First-principles data

With GGA-PBEsol, we obtain for Yb6O6SeS2 in No. 162 a single-crystal elastic constant C33 of 231.7 GPa, a single-crystal elastic constant C44 of 89.26 GPa, a Poisson's ratio (Hill) of 0.266, a polycrystalline longitudinal elastic wave velocity vl of 5.085 km/s, a shear sound speed (polycrystalline) of 2.871 km/s and a Debye temperature derived from elastic moduli of 382.8 K.

With MGGAC, we obtain for Li3YAs2 in No. 164 (using the Li3AcAs2 cell parameters) a hole eff. mass (directional harmonic avg.) of 0.393 m_e.

With HSE, we obtain for magnesium orthogermanate in No. 122 (biaxial ε∥ = +1.5%, (001) plane) an a-axis length of 7.210 Å, a cell length c of 6.619 Å, a volumetric mass density of 3.575 g cm⁻³, an average nearest-neighbour interatomic distance of 1.820 Å, a d_min(Ge–first shell) of 1.758 Å and a longest Ge–neighbour distance in the first coordination sphere of 1.758 Å. Experimentally, unstrained Mg2GeO4 (olivine, Pnma) has a density of 4.029 g/cm³ (single crystal, 298 K).

With HSE, we obtain for HfZrTi6Mn4 in No. 139 (at 20 GPa) (remark: doubtful: the average over energy may be far from the value at the Fermi level itself, and can even change the other way) a DOS within ~0.4 eV of EF of 0.582 states/eV per atom.

Calculations on Ba3SrO4 in No. 65 with MACE-MPA-0 (machine-learned potential) yield a formation enthalpy of -2.64 eV atom⁻¹.

Calculations on ZrAu8 in No. 139 with EAM (force field) (remark: without LO-TO splitting) yield an ω_max(Γ) of 154 1/cm.

With PBEsol+SOC, we obtain for BaPrAlO4 in No. 63 a magnetic moment per atom of 0.28 Bohr magnetons per atom.

With r²SCAN, we obtain for CuZnInSe3 in Cm a polycrystalline shear modulus in the Voigt-Reuss-Hill approximation of 25.36 GPa, a Hill-averaged Young's modulus of 67.01 GPa, a Poisson's ratio (Hill) of 0.321, a polycrystalline longitudinal elastic wave velocity vl of 4.161 km/s and a shear sound speed (polycrystalline) of 2.136 km/s.

Calculations on CaInBr3 in No. 62 with HSE06@PBE yield a calculated Eg^dir of 3.593 eV.

With HSE06+D3, we obtain for Kr in Fm-3m a calculated Eg^dir of 8.651 eV. In the lab, Kr (solid, Fm-3m) shows a band gap of 11.6 eV (single crystal).

Calculations on Ni2CuIn in No. 59 with PET-OMat-S (machine-learned potential) yield a mean atomic volume of 13.3 Å3/atom.

With HSE, we obtain for SrCaO2 in No. 166 (biaxial ε∥ = +1%, (0001) plane) an a-axis length of 3.561 Å, a cell length c of 17.22 Å, a volumetric mass density of 4.208 g cm⁻³, an average nearest-neighbour interatomic distance of 2.485 Å, a d_min(Sr–first shell) of 2.552 Å and a longest Sr–neighbour distance in the first coordination sphere of 2.552 Å.

Calculations on Fe5CoNi6 in Cmmm with EAM (force field) yield a bulk elastic modulus of 146 GPa.

Calculations on epsilon-plutonium with GGA-PBEsol (remark: not the ground state) yield a DOS within ~0.2 eV of EF of 5.489 states/eV per atom, a mean carrier speed at the Fermi energy of 1.543 10⁵ m/s, an electron spin polarization in an energy window around EF of 81.92 %, a polycrystalline shear modulus in the Voigt-Reuss-Hill approximation of 9.11 GPa, a Hill-averaged Young's modulus of 25.70 GPa and a largest local spin magnetic moment μ_spin of 5.217 μB. Experiment gives Pu (P21/m) a shear modulus of 45 GPa and a Young's modulus of 96 GPa.

With r²SCAN, we obtain for Tl5Sn3 in No. 123 a DOS within ~0.2 eV of EF of 0.474 states/eV per atom.

Calculations on TiZr3Pt4 in No. 47 with EAM (force field) yield a bulk elastic modulus of 158 GPa.

Calculations on Mn3STe2 in No. 156 with MACE-MPA-0 (machine-learned potential) yield a mean atomic volume of 29.6 Å3/atom.

With GGA-PBEsol, we obtain for HfOS in P213 (+3% uniaxial strain along [001]) a static relative permittivity of 16.3.

With GGA-PBEsol, we obtain for Ni5Si3 in No. 65 a mean atomic volume of 10.7 Å3/atom.

With SCC-DFTB+LJ (tight binding), we obtain for C18H12N4 in No. 2 (at 0.5 GPa) (remark: doubtful) an effective mass of electrons of 4.98 m_e.

With HSE12s, we obtain for Y2O in No. 164 (using the Sc2O cell parameters) a DOS within ~0.2 eV of EF of 0.613 states/eV per atom and a mean carrier speed at the Fermi energy of 3.396 10⁵ m/s.

Calculations on Mg2ZrTaN4 in No. 65 with r2SCAN+SOC (remark: doubtful: it includes the strain energy of another functional's geometry) yield a total energy with respect to the P2/m-ordered phase of -26.23 meV atom⁻¹.

With HSE06+D3, we obtain for C18H4F4N4S4 in No. 2 (remark: doubtful) an effective mass of electrons of 2.67 m_e.

With GGA-PBEsol, we obtain for Pb5SSe4 in C2/m (+2% biaxial strain in the (001) plane, other dimensions held) (remark: doubtful: the gap is so narrow that the bands may be inverted) a hole eff. mass (directional harmonic avg.) of 0.115 m_e.